r2SCAN meta-GGA gives tetragonal ordered Mg0.8Zn0.2Rh (space group P4/mmm) a hyperbolic window width of 0.00 eV and a mean interband ε″ (800–2500 nm) of 17. r2SCAN meta-GGA predicts that orthorhombic Mg3Pd2Ga3 intermetallic (space group Cmcm) has a hyperbolic window width of 0.00 eV and a mean interband ε″ (800–2500 nm) of 47. r2SCAN meta-GGA gives orthorhombic Sr3Ni3Zn intermetallic (space group Cmcm) a hyperbolic window width of 0.00 eV and a mean interband ε″ (800–2500 nm) of 30. r2SCAN+rVV10 gives tetragonal BaPtAs (barium platinum arsenide) (space group I41md) a hyperbolic window width of 0.06 eV and a mean interband ε″ (800–2500 nm) of 17. r2SCAN meta-GGA gives tetragonal WCo8 intermetallic (space group I4/mmm) a hyperbolic window width of 0.00 eV and a mean interband ε″ (800–2500 nm) of 49. r2SCAN meta-GGA predicts that FeNi2Cu (space group P4/mmm) has a hyperbolic window width of 0.00 eV and a mean interband ε″ (800–2500 nm) of 30. r2SCAN meta-GGA gives monoclinic Ti8O2N3 (space group C2/m) a hyperbolic window width of 0.00 eV and a mean interband ε″ (800–2500 nm) of 40. r2SCAN meta-GGA gives tetragonal Au2Ga2Bi intermetallic (space group I4/mmm) a hyperbolic window width of 0.00 eV and a mean interband ε″ (800–2500 nm) of 57. r2SCAN meta-GGA gives orthorhombic SrNi2Si3 (strontium nickel silicide) (space group Cmcm) a hyperbolic window width of 0.00 eV and a mean interband ε″ (800–2500 nm) of 39. r2SCAN meta-GGA predicts that tetragonal Pd2AgAu3 intermetallic (space group P4/mmm) has a hyperbolic window width of 0.00 eV and a mean interband ε″ (800–2500 nm) of 24. r2SCAN meta-GGA predicts that orthorhombic Co5Ga3 intermetallic (space group Cmmm) has a hyperbolic window width of 0.00 eV and a mean interband ε″ (800–2500 nm) of 31. r2SCAN meta-GGA gives CaYPd5Si2 (space group P4/mmm) a hyperbolic window width of 0.00 eV and a mean interband ε″ (800–2500 nm) of 36. r2SCAN meta-GGA predicts that ScPtAg (space group Cmcm) has a hyperbolic window width of 0.00 eV and a mean interband ε″ (800–2500 nm) of 25. r2SCAN meta-GGA predicts that PdAl5 (space group I4/mcm) has a hyperbolic window width of 0.00 eV and a mean interband ε″ (800–2500 nm) of 54. r2SCAN meta-GGA predicts that Zr8Pd3Au (space group P4/mmm) has a hyperbolic window width of 0.00 eV and a mean interband ε″ (800–2500 nm) of 39. r2SCAN meta-GGA predicts that hexagonal MgAg2Ga intermetallic (space group P63/mmc) has a hyperbolic window width of 0.00 eV and a mean interband ε″ (800–2500 nm) of 23. r2SCAN meta-GGA gives tetragonal LaPd2PtSi (lanthanum palladium platinum silicide) (space group P4mm) a hyperbolic window width of 0.00 eV and a mean interband ε″ (800–2500 nm) of 32. r2SCAN meta-GGA predicts that SrLa2MgCo (space group P4/mmm) has a hyperbolic window width of 0.00 eV and a mean interband ε″ (800–2500 nm) of 34. r2SCAN meta-GGA gives TiCu2Zn3 (space group P63/mmc) a hyperbolic window width of 0.00 eV and a mean interband ε″ (800–2500 nm) of 40. r2SCAN+rVV10 gives rhombohedral Y4N3 (yttrium nitride) (space group R-3m) a hyperbolic window width of 0.15 eV and a mean interband ε″ (800–2500 nm) of 20. r2SCAN meta-GGA predicts that tetragonal BaAuGe3 (barium gold germanide) (space group I4mm) has a hyperbolic window width of 0.00 eV and a mean interband ε″ (800–2500 nm) of 26. r2SCAN meta-GGA gives orthorhombic SrNiRhAl5 intermetallic (space group Imm2) a hyperbolic window width of 0.00 eV and a mean interband ε″ (800–2500 nm) of 37. r2SCAN meta-GGA gives tetragonal DyCo2Si2 (dysprosium cobalt silicide) (space group I4/mmm) a hyperbolic window width of 0.00 eV and a mean interband ε″ (800–2500 nm) of 31. r2SCAN meta-GGA predicts that orthorhombic ZrCu2Zn10 intermetallic (space group Fmmm) has a hyperbolic window width of 0.00 eV and a mean interband ε″ (800–2500 nm) of 44.